First-principles data

According to TASK, an O vacancy with added H near the interface of amorphous Al2O3 on amorphous InGa3Zn2O8 (2.6 Å into the amorphous InGa3Zn2O8 from interface 1) (remark: one site in one model; one charge is only metastable; the glass itself may hold the carrier; the passivant doesn't stay bonded at the defect; includes a wider rearrangement of the stack; the same calculation in HSE06 missed its lab check) has an E(+3/+2) − E_V, with E_V of amorphous InGa3Zn2O8 of 3.10 eV.